Computed values

monoclinic HfO2 (space group P21/c), S on O's site next to Ti on Hf's site, charge +1, spin 1/2, on the O site with 3 Hf at a mean 2.08 Å, about C1 symmetry, nucleus: O with 4 Hf at 2.15 to 2.26 Å, 2.89 Å from the atom with the most spin by HSE06 (remark: this charge is never the stable one) → principal ¹⁷O hyperfine value (smallest in size) -6.28 MHz, principal ¹⁷O hyperfine value (middle in size) -6.30 MHz, principal ¹⁷O hyperfine value (largest in size) -23.5 MHz, core-polarization part of the isotropic ¹⁷O hyperfine coupling 4.62 MHz
alpha-quartz SiO2 (space group P3221, trigonal), (S(O) + Zr(Si)) complex, charge +3, spin 1/2, about C1 symmetry, nucleus: O with 1 S at 1.58 Å and 1 Si at 1.74 Å, 1.58 Å from the atom with the most spin by HSE06 → principal ¹⁷O hyperfine value (smallest in size) 9.60 MHz, principal ¹⁷O hyperfine value (middle in size) 10.4 MHz, principal ¹⁷O hyperfine value (largest in size) -82.4 MHz, core-polarization part of the isotropic ¹⁷O hyperfine coupling 25.4 MHz
α-Al2O3 (space group R-3c, rhombohedral), (F(O) + Zr(Al)) complex, charge +1, spin 1/2, about C1 symmetry, nucleus: O with 4 Al at 1.89 to 2.02 Å, 3.04 Å from the atom with the most spin by HSE06 → principal ¹⁷O hyperfine value (smallest in size) -10.6 MHz, principal ¹⁷O hyperfine value (middle in size) -10.7 MHz, principal ¹⁷O hyperfine value (largest in size) -14.6 MHz, core-polarization part of the isotropic ¹⁷O hyperfine coupling 0.58 MHz
monoclinic ZrO2 (space group P21/c, monoclinic), (C(O) + Ge(Zr)) complex, charge -1, spin 1/2, on the O site with 4 Zr at a mean 2.21 Å, about C1 symmetry, nucleus: O with 3 Zr at 2.08 to 2.15 Å, 2.61 Å from the atom with the most spin by HSE06 (remark: this charge is never the stable one) → principal ¹⁷O hyperfine value (smallest in size) -12.6 MHz, principal ¹⁷O hyperfine value (middle in size) -12.9 MHz, principal ¹⁷O hyperfine value (largest in size) -46.1 MHz, core-polarization part of the isotropic ¹⁷O hyperfine coupling 9.02 MHz
hafnon (HfSiO4), Bi(Hf) defect, charge 0, spin 1/2, about D2d symmetry, nucleus: O with 1 Si at 1.62 Å and 2 Hf at 2.09 to 2.29 Å, 4.57 Å from the atom with the most spin, mean of 4 alike by HSE06 → principal ¹⁷O hyperfine value (smallest in size) -3.13 MHz, principal ¹⁷O hyperfine value (middle in size) -3.16 MHz, principal ¹⁷O hyperfine value (largest in size) -11.3 MHz, core-polarization part of the isotropic ¹⁷O hyperfine coupling 2.13 MHz
bixbyite Y2O3, (Al(Y) + O(i)) complex, charge +1, spin 1/2, on the Y site with 6 O at a mean 2.28 Å, about C1 symmetry, nucleus: O with 1 Al at 1.94 Å and 3 Y at 2.33 to 2.51 Å, 3.04 Å from the atom with the most spin by HSE06 (remark: this charge is never the stable one) → principal ¹⁷O hyperfine value (smallest in size) 0.69 MHz, principal ¹⁷O hyperfine value (middle in size) 0.84 MHz, principal ¹⁷O hyperfine value (largest in size) -8.81 MHz, core-polarization part of the isotropic ¹⁷O hyperfine coupling 2.46 MHz
Hf1 O4 Zr1 (space group Pc, monoclinic), (Ta(Hf) + H(i)) complex, polar orthorhombic phase, Hf and Zr in alternate (001) planes, charge +1, spin 1/2, about C1 symmetry, nucleus: O with 1 Ta at 2.05 Å, 1 Zr at 2.15 Å, 1 Hf at 2.17 Å and 1 H at 2.18 Å, 2.05 Å from the atom with the most spin by HSE06 (remark: this charge is never the stable one) → principal ¹⁷O hyperfine value (smallest in size) -4.06 MHz, principal ¹⁷O hyperfine value (middle in size) 7.51 MHz, principal ¹⁷O hyperfine value (largest in size) 8.72 MHz, core-polarization part of the isotropic ¹⁷O hyperfine coupling 1.10 MHz
argutite (GeO2), Ru(Ge) defect, charge 0, spin 1, about D2h symmetry, nucleus: O with 2 Ge at 1.88 Å and 1 Ru at 1.95 Å, 1.95 Å from the atom with the most spin, mean of 2 alike by HSE06 → principal ¹⁷O hyperfine value (smallest in size) 3.26 MHz, principal ¹⁷O hyperfine value (middle in size) 6.88 MHz, principal ¹⁷O hyperfine value (largest in size) -9.25 MHz, core-polarization part of the isotropic ¹⁷O hyperfine coupling 4.46 MHz
zircon (ZrSiO4), v(Si) defect, charge 0, spin 1, about C1 symmetry, nucleus: O with 1 O at 1.20 Å and 2 Zr at 2.46 to 2.68 Å, 1.2 Å from the atom with the most spin by HSE06 (remark: a lower, rearranged state exists; the state is in doubt) → principal ¹⁷O hyperfine value (smallest in size) 42.0 MHz, principal ¹⁷O hyperfine value (middle in size) -67.4 MHz, principal ¹⁷O hyperfine value (largest in size) -76.8 MHz, core-polarization part of the isotropic ¹⁷O hyperfine coupling 61.1 MHz
tetragonal SrTiO3 (space group I4/mcm), Ag on Ti's site, charge -2, spin 1/2, about Ci symmetry, nucleus: O with 1 Ti at 1.80 Å, 1 Ag at 2.15 Å and 3 Sr at 2.53 to 2.98 Å, 2.15 Å from the atom with the most spin, mean of 2 alike by HSE06 (remark: some of the distortion may be the host's own) → principal ¹⁷O hyperfine value (smallest in size) -33.7 MHz, principal ¹⁷O hyperfine value (middle in size) -33.8 MHz, principal ¹⁷O hyperfine value (largest in size) -66.6 MHz, core-polarization part of the isotropic ¹⁷O hyperfine coupling 8.92 MHz
MgO (space group Fm-3m), Co on Mg's site, charge +2, spin 1/2, about D3d symmetry, nucleus: O with 6 Mg at 2.09 to 2.12 Å, 3.62 Å from the atom with the most spin, mean of 6 alike by HSE06 → principal ¹⁷O hyperfine value (smallest in size) -0.12 MHz, principal ¹⁷O hyperfine value (middle in size) 0.12 MHz, principal ¹⁷O hyperfine value (largest in size) -0.84 MHz, core-polarization part of the isotropic ¹⁷O hyperfine coupling 0.11 MHz
sinoite (Si2N2O), Cr(Si) defect, charge 0, spin 1, about C1 symmetry, nucleus: O with 1 Si at 1.63 Å and 1 Cr at 1.73 Å, 1.73 Å from the atom with the most spin by HSE06 → principal ¹⁷O hyperfine value (smallest in size) 0.32 MHz, principal ¹⁷O hyperfine value (middle in size) 2.75 MHz, principal ¹⁷O hyperfine value (largest in size) 7.98 MHz, core-polarization part of the isotropic ¹⁷O hyperfine coupling -0.01 MHz